DFT results

LAK on r2SCAN geometries predicts that Ga-doped 4H-SiC (P6₃mc, 1.0×10²¹ cm⁻³, 2.08% of C sites substituted) (periodic array of neutral dopants, site beside 4 Si (hexagonal), at the undoped r2SCAN lattice, site symmetry 3m, no spin-orbit coupling) (remark: not checked against measurements; another form is close in energy, and other methods may prefer it; one dopant per cell can't show mixed charge states) has a number of free carriers per dopant in the host's bands of 0.00.
PBE0-D3(BJ)//ωB97X-D3(BJ) gives the appearance of O⁺ from gaseous ReO$_3$F under electron impact (co-products: ReO$_2$F + 2 e⁻) (remark: not checked against measurements) a thermochemical threshold energy at 0 K of 19.75 eV.
HSE06 on r2SCAN+rVV10 geometries gives hexagonal GaN (layered, sheets fixed flat) with an average Sc cation-site occupancy of 41.7% and the dopants limited to every second layer perpendicular to c (stress-free, Ga28Sc20N48 cell) (remark: not checked against measurements) a highest filled level relative to the wurtzite phase's (aligned at the anions) of 1.08 eV and a lowest empty level relative to the wurtzite phase's (aligned at the anions) of -0.63 eV.
HSE06 on r2SCAN geometries predicts that cleavage on the (001) plane of tetragonal MgF$_2$ (No. 136) (rutile-type structure, cut between atomic planes 1.52 Å apart, with Mg and F outermost on both sides) (remark: not checked against measurements) has a relaxed work of separation (both faces together, in the 1×1 cell) of 2.07 J/m².